TASK on r2SCAN geometries run on silicon-doped GaAs (F-43m) with a dopant concentration of 3.4×10²⁰ atoms/cm³ (1.56% of the gallium replaced), periodically repeated neutral dopants, lattice constants fixed at the undoped r2SCAN values, no SOC (remark: the same calculation in HSE06 missed its lab check) finished: calculated Δ(EC − EV) of the pristine host with the same density n of jellium-compensated electrons = -0.006 eV
r2SCAN on r2SCAN+rVV10 geometries run on 2H-WS2 (P63/mmc) with V on 12.5% of the W sites (2.3×10²¹ cm⁻³), bulk layered crystal, periodic array of neutral dopants, at the undoped r2SCAN+rVV10 lattice, no spin-orbit coupling (remark: the same calculation in HSE06 missed its lab check) finished: calculated band-gap change ΔEg for jellium hole doping of the pure host to the same carrier concentration = 0.021 eV, hole optical effective mass (undoped host, same hole concentration, jellium background) = 0.862 m_0, bare plasma frequency ωp of the pristine host at equal hole density in a uniform neutralising background = 1.92 eV